First-principles data

When the cubic Ba₂AlSbO₆(100) surface (space group Fm3̄m) (Ba₂O₂-terminated, with AlSbO₄ beneath, from the bulk band edges) is calculated with DFT-HSE06, the EA is 0.88 eV.
We ran r²SCAN+rVV10 on the trigonal BaCa₂Te₃(101̄0) surface (space group P3̄m1) (terminated by Ca (out of CaTe), with Te (out of CaTe) and BaTe beneath, from the bulk band edges) and found that its EA is 1.71 eV.
We ran DFT-HSE06 on Bi on Ge's site in diamond-cubic Ge (space group Fd-3m) and found that its defect magnetic moment μ in the q = +1 state is 0 μ_B.
We ran r²SCAN+rVV10 with HSE06 band edges on substitutional Br on the S site in monoclinic Zn₄(P₂S₆)₃ (space group C2/m) (Wyckoff position 8j (0.08, 0.35, 0.34)) and found that its E(+/0) - E_VBM is 1.45 eV, its E_CBM - E(+/0) is 1.31 eV, its E(0/-) - E_VBM is 1.73 eV and its E_CBM - E(0/-) is 1.04 eV.
When C on Sb's site in CdInSbTe (space group R3m) is calculated with DD-RSH-CAM, the E(0/-) - E_VBM is 0.03 eV and the E_CBM - E(0/-) is 0.95 eV.
We ran r²SCAN with HSE06 band edges on substitutional F on the O site in thortveitite-type In₂Si₂O₇ (4i site at (0.39, 0, 0.72), under the growth conditions most favorable for the defect) (remark: further charges may be stable) and found that its E_f(q = +1, EF = E_VBM) is -2.75 eV and its E_f(q = -1, EF = E_VBM) is 7.28 eV.
When a complex of substitutional La on the Ca site and substitutional O on the F site in cubic CaF₂ (space group Fm3̄m) is calculated with DFT-r2SCAN, the complex binding energy (positive if bound) for La_{Ca} (q = +1) + O_{F} (q = 0) -> (La_{Ca}-O_{F}) (q = +1) is 0.05 eV and the complex binding energy (positive if bound) for La_{Ca} (q = +1) + O_{F} (q = -1) -> (La_{Ca}-O_{F}) (q = 0) is 1.24 eV.
We ran r²SCAN+rVV10 with HSE06 band edges on substitutional Te on the Bi site in hexagonal CaAgBi (space group P6₃mc) and found that its E(+/0) - E_VBM is 0.12 eV and its E_CBM - E(+/0) is 0.00 eV.